Calculated properties

Q: What does optB86b-vdW give for HfTiNi<sub>2</sub>Si<sub>2</sub> in Amm2 (remark: doubtful: it includes the strain energy of another functional's geometry)?
A: The formation energy is -0.35 eV per atom.

Q: What does HSE06+D3 give for Te<sub>2</sub>Se in R3m?
A: The theoretical band gap is 0.79 eV.

Q: What does rVV10 give for UGe<sub>3</sub> in Pm-3m?
A: The bulk modulus is 99 GPa.

Q: What does PBEsol give for Pt3Ag5 in Cmmm (+2.25% shear strain between [100] and [010])?
A: The density of states within about 0.2 eV of the Fermi level is 0.471 states/eV per atom, the energy relative to the unstrained cell is 1.541 meV/atom and the shear stress is 1.409 GPa.

Q: What does GAM give for In4AlP4Sb in Imm2?
A: The volume is 27.0 Å³ per atom.

Q: What does MACE-MPA-0+D3(BJ) (machine-learned potential) give for Cd<sub>2</sub>Al<sub>2</sub>Te<sub>5</sub> in P-3m1?
A: The elastic constant C44 is 6.19 GPa and the Poisson's ratio (Hill average) is 0.364.

Q: What does TM give for Hf3Ti3CoSeS in P-6 (+1.6% biaxial strain in the (0001) plane, other dimensions held)?
A: The density of states within about 0.2 eV of the Fermi level is 0.624 states/eV per atom.

Task: estimate the r²SCAN result for Pt<sub>4</sub>AuZn<sub>3</sub> in I4/mmm.
Answer: volume 14.8 Å³ per atom